MgCo4Si6 (space group I-42m) by r2SCAN meta-GGA => modulus of rigidity 93.6 GPa, Young's modulus (Y) 237 GPa, Poisson's ratio σ 0.26, density ρ 4.95 g/cm3, bulk modulus B 167 GPa, universal anisotropy factor AU 1.1
Rb3PrPm2O6 (space group C2/m) by r2SCAN meta-GGA => density-of-states mass of conduction electrons 1.3 m₀, effective density of states at the conduction band edge at 300 K 3.9e+19 cm^-3, CB1–CB2 separation 0.73 eV, hole effective mass 3.1 m₀, valence-band density-of-states effective mass 9.8 m₀, effective density of states in the valence band at 300 K 7.7e+20 cm^-3